a X<sub>1</sub>-La<sub>2</sub>SiO<sub>5</sub>(10-1)/cubic BaO(100) junction was studied in r2SCAN+rVV10, where its W<sub>sep</sub> equals 0.66 J/m^2, its smallest cross-interface atomic separation equals 2.25 Å and its dipole potential step across the interface equals 1.51 eV.
C-terminated W<sub>2</sub>C(110) covered by CuAu(101) was studied in r2SCAN+rVV10, where its W<sub>sep</sub> equals 2.48 J/m^2, its min(W<sub>sep</sub>, 2γ_metal) equals 2.48 J/m^2, its wetting angle equals 40 degrees and its equilibrium interface separation d<sub>eq</sub> equals 1.85 Å.
Fd-3m Ca2Nb2O7(110) on F-43m ZnS(110) was studied in r2SCAN+rVV10 with HSE06 band edges, where its valence band offset E<sub>v</sub>(Ca<sub>2</sub>Nb<sub>2</sub>O<sub>7</sub>) − E<sub>v</sub>(ZnS) equals -0.34 eV and its conduction band offset E<sub>c</sub>(Ca<sub>2</sub>Nb<sub>2</sub>O<sub>7</sub>) − E<sub>c</sub>(ZnS) equals -0.82 eV.
an orthorhombic SrCaSi(100)/hexagonal Nd<sub>2</sub>O<sub>3</sub>(0001) junction was studied in r2SCAN+rVV10, where its W<sub>sep</sub> equals 0.79 J/m^2, its smallest cross-interface atomic separation equals 2.27 Å and its dipole potential step across the interface equals -0.62 eV.
Within r2SCAN+rVV10 with HSE06 band edges, cubic C(110) deposited on hexagonal AlN(11-20) is found to have a valence band offset E<sub>v</sub>(C) − E<sub>v</sub>(AlN) of 2.13 eV and a conduction band offset E<sub>c</sub>(C) − E<sub>c</sub>(AlN) of 1.79 eV.
Within r2SCAN meta-GGA, crystalline Zr<sub>3</sub>WN<sub>4</sub> in contact with a-Al<sub>2</sub>O<sub>3</sub>, with 7 interfacial O atoms per nm² (remark: a learned potential made the glass) is found to have a metal work function after separation from the dielectric of 4.680 eV.
Within r2SCAN+rVV10, 1L-WSSe (S side down) supported on Tl(10-10) is found to have a work per unit area to rigidly separate the interface of 0.417 J/m^2, an interfacial separation d<sub>int</sub> of 2.982 Å, a work function Φ of the contact of 3.641 eV and a vacuum level (VL) shift due to the added sheet of -0.043 eV.
Within r2SCAN with HSE06 band edges, a TiB<sub>2</sub>/Ga<sub>2</sub>AsP(110) Schottky junction (remark: this method failed a lab check: a barrier's change between two contacts on one III–V crystal; this method failed a lab check: a barrier's change between two nitrides or other such compounds on Si or Ge) is found to have a Φ<sub>Bn</sub> of 0.89 eV and a Φ<sub>Bp</sub> of 0.91 eV.
Within HSE06 + spin-orbit coupling, In0.0625Al0.75Ga0.1875N/AlN on AlN(0001) is found to have a conduction band offset E<sub>c</sub>(AlN) − E<sub>c</sub>(In<sub>0.0625</sub>Al<sub>0.75</sub>Ga<sub>0.1875</sub>N) of 0.754 eV, a calculated band gap of In<sub>0.0625</sub>Al<sub>0.75</sub>Ga<sub>0.1875</sub>N of 4.446 eV and a calculated band gap of AlN of 5.636 eV.
R-3m Sb(0001) on F-43m SiGe(110) was studied in r2SCAN+rVV10 with HSE06 band edges (remark: this method failed a lab check: a barrier's change between two metals on one substrate), where its Φ<sub>Bn</sub> equals 0.79 eV and its Φ<sub>Bp</sub> equals 0.22 eV.
Ti-terminated Ti<sub>2</sub>AlN(0001) covered by Mo(110) was studied in r2SCAN+rVV10, where its equilibrium interface separation d<sub>eq</sub> equals 2.33 Å.
cubic YP(100) on SiO<sub>2</sub>(001) (P4<sub>1</sub>2<sub>1</sub>2) was studied in r2SCAN+rVV10 with HSE06 band edges (remark: this method failed a lab check: a barrier's change between two metals on one substrate), where its Φ<sub>Bn</sub> equals 3.37 eV and its Φ<sub>Bp</sub> equals 4.19 eV.